DFT results

crystal, space group, case, functional, remark, result
Mg4S2SeTe, I-42m, -, MACE-MPA-0 (machine-learned potential), without LO-TO splitting, highest optical phonon frequency at Γ 288 cm⁻¹
La2MgO4, Cmce, -, HSE06, -, theoretical electronic band gap 4.9 eV
Ga3AgBa, I-4m2, in the BaMgGa3 lattice, HSE06, -, theoretical electronic band gap 0.0 eV
Zr2CaBaO6, Imm2, -, PBEsol, -, theoretical direct band gap 3.717 eV
SnCuAgTi, F-43m, -, PET-OMat-S (machine-learned potential), -, lowest zone-centre optic mode frequency (negative when imaginary) 108.1 cm⁻¹
CdO, Fm-3m, "+2.4% biaxial strain in the (001) plane, other dimensions held", PET-OMat-S (machine-learned potential), -, E(ε) − E(0) 12.14 meV/atom; mean in-plane stress (negative in compression) 5.575 GPa
Zn2SeTe, R3m, (0001) in-plane biaxial strain of +2%, r²SCAN, -, unit-cell parameter a 4.253 Å; unit cell dimension c 20.17 Å; crystallographic density Dx 5.318 g cm⁻³; mean nearest-neighbour distance 2.521 Å; min. Te–1NN distance 2.623 Å; maximum first-shell bond length around tellurium 2.644 Å
Na2AsF5, I4mm, -, LDA, -, lowest zone-centre optic mode frequency (negative when imaginary) -113.3 cm⁻¹; one-third of the trace of the high-frequency dielectric tensor 2.388; mean long-wavelength refractive index 1.545; birefringence Δn (ne − no) -0.081
Cu2WNbTa2, Cmmm, -, HSE06, without LO-TO splitting, highest optical phonon frequency at Γ 241 cm⁻¹
Cu3Ti2Ca, P4/mmm, -, MS1, doubtful: it includes the strain energy of another functional's geometry, ΔEf 0.0 eV atom⁻¹
In4PSb3, R3m, -, r2SCAN+SOC, -, volume per atom 33 A^3/atom
SnFeMn2, P4/mmm, -, vdW-DF-cx, -, volume per atom 13 A^3/atom